DFT results

When orthorhombic Al3Pd5 (space group Pbam) (structure optimized with r2SCAN, axes chosen so that b > a > c) is calculated with PBEsol + Boltzmann transport with a constant mean free path (remark: not checked against measurements), the transverse orbital magnetoresistance Δρ/ρ (averaged over three axes, with field times mean free path at 100 T nm) is 2.5 %, the transverse orbital magnetoresistance Δρ/ρ (averaged over three axes, with field times mean free path at 1000 T nm) is 54 %, the longitudinal orbital magnetoresistance Δρ/ρ (averaged over three axes, with field times mean free path at 100 T nm) is 1.7 % and the longitudinal orbital magnetoresistance Δρ/ρ (averaged over three axes, with field times mean free path at 1000 T nm) is 25 %.